Computed values

## amorphous HfO<sub>2</sub> with 6.7 OH/nm², reaction O-H* + ZnEt2 → O-ZnEt* + C2H6 (ZnEt2 = diethylzinc) at a full inhibitor layer of butanethiol (bound by BuSH + OH* → C4H9S* + H2O; 3.3 per nm²), less one molecule per cell,, 1.19 nm² cell
r2SCAN+rVV10 results
remark: one patch of a glass that a learned potential made
Bader charge of the reacting O atom at the transition state: -1.32 e
Bader charge of the reacting H atom at the transition state: 0.43 e
Bader charge of the reacting Zn atom at the transition state: 0.98 e
Bader charge of the reacting C atom at the transition state: -0.38 e

## methylated a-SiO<sub>2</sub> (SiOCH model) with 2.8 Si-CH<sub>3</sub> and 1.4 OH per nm², reaction O-H* + Co(iPr-amd)2 → O-Co(iPr-amd)* + HiPr-amd (Co(iPr-amd)2 = bis(N,N'-diisopropylacetamidinato)cobalt), 1.45 nm² cell, gas at 10 Pa
transition-state theory on ωB97M-V//r2SCAN+rVV10 results
remark: r2SCAN+rVV10 missed its lab check on sticking probabilities; one patch of a glass that a learned potential made; the slab may have a lower form
Arrhenius E<sub>a</sub> of the reaction from the adsorbed state at 250 °C: 0.12 eV
log10 of the rate constant from the adsorbed state in s⁻¹ at 250 °C: 10.6
log10(k_−1/s⁻¹) for the reverse step at 250 °C: 6.1
log10 of the reaction probability at 250 °C: -0.1

## clean tungsten (110) surface, reaction C2H5S* → C2H5* + S* at a full inhibitor layer of ethanethiol (bound by EtSH → C2H5S* + ½ H2; 6.1 per nm²), 1.48 nm² cell
transition-state theory on r2SCAN+rVV10 results
remark: this method missed its lab check on layers' densities and losses; other bonds change too; the loss may only thin the layer; the product can fall back, so it assumes a further step that takes 1 s; the products may lie far above their lowest places; with estimated vibrations
log10 of the site-normalized net reaction rate in s⁻¹ at 150 °C, with competing channels neglected: 5.4

## clean ruthenium (0001) surface, reaction Hf(NMe2)4 → Hf(NMe2)3* + NMe2* (Hf(NMe2)4 = tetrakis(dimethylamido)hafnium) at a full inhibitor layer of CF3C2H4SH (bound by CF3C2H4SH → C3H4SF3* + ½ H2; 5.7 per nm²), 1.57 nm² cell
optB88-vdW//r2SCAN+rVV10 results
remark: not checked against measurements; a surface atom is drawn up, over an unknown barrier; from a constrained structure, not a true saddle; the inhibitors move aside, over an unknown barrier
ΔE<sub>TS</sub> (vs. separated reactants): 6.46 eV
surface reaction barrier starting from the adsorbed state: 7.19 eV
inhibitor-induced shift in transition-state energy (inhibited minus uninhibited surface, each at its best site): 9.02 eV

## bare TiN(100), MoO2Cl2 adsorbed on a full inhibitor layer of 2,2,6,6-tetramethyl-3,5-heptanedione (enol) (bound by Hthd → C11H19O2* + ½ H2; 1.7 per nm²), 1.78 nm² cell
transition-state theory on rev-vdW-DF2//r2SCAN+rVV10 results
remark: not checked against measurements; it binds more strongly between the inhibitors; its electronic state is in doubt; the adsorbed precursor is ionized, so this holds only at about one per cell; with estimated vibrations
Arrhenius E<sub>des</sub> for intact molecular desorption at 400 °C: 0.88 eV
log10(k<sub>des</sub>/s⁻¹) for molecular desorption at 250 °C: 7.9
log10(k<sub>des</sub>/s⁻¹) for molecular desorption at 400 °C: 9.8
log10(k<sub>des</sub>/s⁻¹) for molecular desorption at 550 °C: 11.0

## clean copper (111) surface, reaction Hf(NMe2)4 → Hf(NMe2)3* + NMe2* (Hf(NMe2)4 = tetrakis(dimethylamido)hafnium) at a full inhibitor layer of butanoic acid (bound by nPrCOOH → C4H7O2* + ½ H2; 6.1 per nm²), less one molecule per cell,, 1.48 nm² cell
rev-vdW-DF2//r2SCAN+rVV10 results
remark: not checked against measurements; a surface atom is drawn up, over an unknown barrier; the inhibitors move aside, over an unknown barrier
reaction energy before product desorption, relative to the separated reactants: 2.29 eV